The Al(Zn) defect in BaZnPF [P4/nmm] (in the growth environment that most promotes this defect) was studied in r2SCAN with HSE06 band edges (remark: further charges may be stable), where its formation energy with Fermi level in mid gap equals -0.38 eV.

Within r2SCAN, BaGe4O9(10-11) surface [P321] (terminated by half a layer of O, with Ge beneath, from the bulk band edges) is found to have an electron affinity of 3.96 eV.

chalcopyrite ZnSnN2(101) surface (terminated by half a layer of N, with Zn, N and Sn beneath, from the bulk band edges) was studied in r2SCAN, where its electron affinity equals 5.70 eV.

S on O's site next to Zn on Ga's site in beta-Ga2O3 [C2/m] was studied in r2SCAN, where its metastable transition level above valence band (+4/+3) equals -0.36 eV, its metastable transition level above valence band (+3/+2) equals 1.22 eV, its metastable transition level above valence band (+2/+1) equals 0.36 eV, its metastable transition level above valence band (+1/0) equals 1.09 eV and its metastable transition level above valence band (0/-1) equals 1.02 eV.

KNa2BN2(101) surface [I4/mmm] (terminated by half a layer of K, with Na beneath, from the bulk band edges) was studied in r2SCAN, where its electron affinity equals -0.44 eV.

Ag2GaBSe4(102) surface [I-4] (Se-terminated, with Ag2GaBSe beneath, from the bulk band edges) was studied in HSE06, where its ionization potential equals 6.03 eV.

Within r2SCAN, Y5ScMg4(001) surface [P4/mmm] (Mg-terminated, with Y and Sc beneath) is found to have a work function of 3.46 eV.

Within r2SCAN+U, the V(O)⁰ defect in h-MnInO3 [P6_3cm] (Wyckoff position 4b at (1/3, 2/3, 0.48), in the O-rich limit) is found to have a formation energy of 3.57 eV.

Sc3As2S [P-3m1] was studied in r2SCAN, where its formation energy equals -1.78 eV per atom.

A self-trapped hole in ZnTaO3F [P-1] was studied in r2SCAN, where its trapping energy equals 0.71 eV, its level above valence band equals 2.14 eV, its distortion energy equals 1.43 eV and its hopping barrier equals 0.31 eV.

Within r2SCAN with HSE06 band edges, Ba vacancy in BaGa2Ge2O8 [P21/c] (in the growth that favours it most) is found to have a formation energy with Fermi level in mid gap of 3.69 eV.

Within r2SCAN, Y2IrPtSi4(011) surface [Amm2] (Y-terminated, with Si and Ir beneath and, on the other side, Y-terminated, with Si and Pt beneath) is found to have a mean surface energy of 1.52 J/m² and a mean tensile surface stress averaged over directions of 2.1 N/m.